sodium dimolybdate (Na2Mo2O7) (P-1) was studied in DFT-PBEsol (remark: doubtful), where its m_h* (harmonic average over directions) equals 4.281 m₀.
InAl4N2As3 (R3m) was studied in SevenNet-0 (machine-learned potential), where its second-order elastic constant C44 equals 26.27 GPa, its polycrystalline Poisson's ratio ν (Hill average) equals 0.347, its hardness (Vickers, empirical estimate) equals 3.835 GPa, its longitudinal acoustic velocity (polycrystalline average) equals 5.080 km/s, its S-wave velocity of the polycrystalline material equals 2.456 km/s and its θ_D from elastic constants equals 309.3 K.
Within MACE-MPA-0 (machine-learned potential), Pt5Sc4Y (P4/mmm) is found to have a lowest zone-center optical phonon frequency (negative if imaginary) of 35.79 1/cm.
Within vdW-DF-cx, Ga3InBAs5 (R3m) is found to have a DOS near E_F (about ±0.2 eV) of 0.029 states/eV per atom.
Within r2SCAN+D3(BJ), Sr3Bi2O4Te2 (R-3m) is found to have a density of 6.962 g/cm^3, an average nearest-neighbor distance ⟨d_NN⟩ of 2.685 Å, a length of lattice vector a of 3.837 Å, a cell parameter along the c axis of 56.13 Å and an average O-site bond length (6 nearest neighbors) of 2.635 Å.
Within DFT (LDA), WV2Si6 (C222) (uniaxially strained by -1% along [001]) is found to have a DOS near E_F (about ±0.2 eV) of 0.435 states/eV per atom.
BaAl2ZrO6 (P21/c) was studied in DFT-PBEsol, where its B_0 equals 127 GPa.
cobalt metastannate (CoSnO3) (R-3) (uniaxially strained by -3% along [0001]) was studied in DFT-r2SCAN, where its volume equals 11 A^3/atom.
Al4CuNiCo2 (Pmm2) was studied in DFT-HSE06, where its calculated electronic band gap equals 0.0 eV.
Within CAM-B3LYP, magnesium orthosilicate (Mg2SiO4) (C2/m) is found to have a lowest photon energy hν with α ≥ 10 μm⁻¹ of 10.51 eV, a 589 nm reflectivity of 4.922 %, an index of refraction n for 589 nm light of 1.570, a k at 589 nm of 0.000, an index of refraction n for 193 nm light of 1.639 and a k at 193 nm of 0.000. Experiment gives Mg2SiO4 (forsterite) a refractive index of 1.67 (at 589 nm, single value for birefringent crystal).
Within HSE03, Pt4ScBa3 (P4/mmm) is found to have a DOS near E_F (about ±0.2 eV) of 0.261 states/eV per atom.
TaNb4C5 (I4/m) (in the unit cell of Hf4TaC5) was studied in DFT-r2SCAN, where its DOS near E_F (about ±0.2 eV) equals 0.380 states/eV per atom.
Within HSE06+D3(BJ), urea phase IV (CH4N2O) (at 0.5 GPa) is found to have a calculated electronic band gap of 7.0 eV.
Within MACE-MPA-0 (machine-learned potential), Mg2SbAs3 (Cmc21) (at 2 GPa) is found to have a volume of 27 A^3/atom.
Within DFT-r2SCAN, Rh4VHf3 (I4/mmm) is found to have a DOS near E_F (about ±0.2 eV) of 0.793 states/eV per atom, a spin polarisation near the Fermi level of 45.06 % and a largest single-site spin moment (m_max) of 2.377 μ_B.
Within MACE-MPA-0 (machine-learned potential), HfSiO4 (Cmmm) (+2.4% biaxial strain in the (010) plane, other dimensions held) is found to have an E_strained − E_unstrained of 24.02 meV per atom and an average in-plane normal stress (+ tensile, − compressive) of 14.86 GPa.